Crystal, System, Method, Result
clean Ge(001)-2×1 at an in-plane strain of −1.5%, "reaction SiH2Cl2(g) → SiHCl2* + H* (dissociative adsorption) at the two atoms of one dimer (bare Ge and bare Ge), A = 2.48 nm² per surface cell", r2SCAN+rVV10, transition-state interatomic distance of the Si–Ge bond made in the reaction 2.63 angstrom; transition-state interatomic distance of the H–Ge bond made in the reaction 1.73 angstrom; transition-state interatomic distance of the Si–H bond broken in the reaction 1.69 angstrom; lower bound on the magnitude of the imaginary frequency at the transition state 84 cm⁻¹
otherwise H-covered Si(001)-2×1 with rebonded SB steps, "reaction SiH2Cl2(g) → SiH2Cl* + Cl* (dissociative adsorption; SiH2Cl goes to the Ge atom and Cl to the Si atom) at two neighbouring rebonded atoms at a step's foot (bare Si and bare Ge), 4.73 nm² cell", r2SCAN+rVV10, transition-state interatomic distance of the Si–Ge bond made in the reaction 2.90 angstrom; transition-state interatomic distance of the Cl–Si bond made in the reaction 2.41 angstrom; transition-state interatomic distance of the Si–Cl bond broken in the reaction 2.19 angstrom; lower bound on the magnitude of the imaginary frequency at the transition state 57 cm⁻¹